DFT results

Formula	Space group	System	Theory	Result
orthorhombic Na3B6O10Cl	P2_12_12_1	-	r2SCAN	electron occupation of the 2p subshell per boron atom 1.1; centroid of the occupied B 2p PDOS (E_VBM = 0) -5.32 eV; electron occupation of the 2p subshell per oxygen atom 4.9; centroid of the occupied O 2p PDOS (E_VBM = 0) -3.22 eV; electron occupation of the 3p subshell per chlorine atom 5.8; centroid of the occupied Cl 3p PDOS (E_VBM = 0) -0.26 eV
monoclinic Sn4O(PO4)2	P2_1/c	119Sn Mössbauer spectrum	r2SCAN	average isomer shift relative to CaSnO3 or SnO2 3.19 mm/s
monoclinic MgMn2I6	C2/m	-	r2SCAN+U+rVV10	b-axis hole mass m_h,b 0.42 mₑ; a-axis hole effective mass 11 mₑ
tetragonal Hf2TiGa2	P4/mbm	-	r2SCAN	ΔH_f -0.54 eV/atom